First-principles data

* substitutional H on the O site in the TiN(001)/m-ZrO2(010)/TiN(001) MIM stack, O-rich by 5.5 per nm², d = 2.0 Å from the electrode's outermost plane, interface 1, 1 Ti + 2 Zr coordination, 9.2×10¹³ cm^-2: HSE06 (remark: one site in one model; the defect moves or rebonds away from this site; includes another atom's leaving its site) electron transfer to the electrode from the defect (QTAIM/Bader), number of electrons 1.58, QTAIM atomic charge of H 0.64 e
* oxygen vacancy in an orthorhombic Hf0.5Zr0.5O2 capacitor with TiN(111) electrodes and 5.6 additional oxygen atoms per nm², orthorhombic Hf0.5Zr0.5O2 side of interface 2, 6.7 Å from the outer electrode plane, site with 2 Hf and 2 Zr nearest neighbors, sheet density 6.3×10¹³ cm⁻²: LAK (remark: one site in one model) electron transfer to the electrode from the defect (QTAIM/Bader), number of electrons 0.00
* interstitial F in a stack of monoclinic HfO2(010) between TiN(001) electrodes with 3.7 more O per nm², 2.6 Å from the electrode's outer plane at interface 1, 9.4×10¹³ per cm²: HSE06 (remark: one site in one model) electron transfer to the electrode from the defect (QTAIM/Bader), number of electrons -0.41, QTAIM atomic charge of F -0.78 e
* O vacancy in a stack of amorphous Al2O3 sandwiched between TiN(001) electrodes, within the amorphous Al2O3 layer, d = 5.3 Å from the electrode's outermost plane, interface 2, 3 Al neighbours, 8.6×10¹³ cm^-2: r²SCAN (remark: one site in one model; unstable Bader basins) electron transfer to the electrode from the defect (QTAIM/Bader), number of electrons -0.02